DFT results

[DFT-r2SCAN] monoclinic Y2O2(SO4) (C2/c): K_0 = 132 GPa
[r2SCAN+rVV10] tetragonal Sr2CuO2Br2 (I4/mmm): K_0 = 45 GPa
[r2SCAN+U] Na2VIO7 (P-1): K_0 = 43 GPa
[DFT-r2SCAN] tetragonal Mg2Ir2Sn (P4/mbm): K_0 = 127 GPa
[DFT-r2SCAN] Co2Ni4B3 (I4/mcm), no spin: K_0 = 286 GPa
[DFT-r2SCAN] monoclinic PbB6O4N4 (C2): K_0 = 86 GPa
[DFT-r2SCAN] tetragonal GdBiV2O8 (I-4): K_0 = 145 GPa
[DFT-r2SCAN] orthorhombic FeRuP (Pnma), spin polarisation off: K_0 = 277 GPa
[DFT-PBE] Ti5SnS4 (P-6m2), no spin: K_0 = 128 GPa
[DFT-r2SCAN] rhombohedral Os5Ir7 (R-3), spin polarisation off: K_0 = 401 GPa
[DFT-r2SCAN] monoclinic BaAlF5 (P2_1/m): K_0 = 50 GPa
[DFT-r2SCAN] tetragonal MgCoGe (P4/nmm), spin polarisation off: K_0 = 104 GPa
[DFT-r2SCAN] orthorhombic ScIn2 (Cmmm): K_0 = 68 GPa
[DFT-r2SCAN] hexagonal YBeGa (P-6m2), spin polarisation off: K_0 = 83 GPa
[DFT-r2SCAN] tetragonal BaMg2F6 (P4/mmm): K_0 = 79 GPa
[DFT-r2SCAN] orthorhombic ScOsSi (Pnma): K_0 = 180 GPa
[DFT-r2SCAN] rhombohedral Mo3Ru2B2C2 (R3m): K_0 = 308 GPa
[DFT-r2SCAN] TaH2 (Fm-3m): K_0 = 209 GPa
[DFT-r2SCAN] orthorhombic NaPt6Zn4In (Cmmm): K_0 = 163 GPa
[DFT-r2SCAN] tetragonal TiVMn2Ga (I4mm): K_0 = 96 GPa
[DFT-PBE] hexagonal PrRu3Si2 (P6/mmm): K_0 = 177 GPa
[r2SCAN+rVV10] CsAg2GaF6 (R3): K_0 = 53 GPa
[DFT-PBE] Li5B6C6 (P-31m): K_0 = 139 GPa
[r2SCAN+rVV10] Yb4Sb2O (I4/mmm): K_0 = 63 GPa
[DFT-r2SCAN] Lu3HgC (Pm-3m): K_0 = 94 GPa
[DFT-PBE] L10 MnIr: K_0 = 236 GPa
[DFT-r2SCAN] diamond cubic Si (Fd-3m): K_0 = 97 GPa [lab value: bulk modulus 99 GPa (experimental reference value)]
[DFT-r2SCAN] orthorhombic LaIrTe (Pnma), spin polarisation off: K_0 = 93 GPa
[DFT-r2SCAN] tetragonal Ti2Ni2Sn (P4/mbm): K_0 = 157 GPa
[r2SCAN+rVV10] orthorhombic NaSmB4O8 (P2_12_12): K_0 = 72 GPa
[DFT-r2SCAN] rhombohedral ZnNi2TeO6 (R3): K_0 = 173 GPa
[DFT-r2SCAN] monoclinic Sc3Zr6In (P2_1/m): K_0 = 82 GPa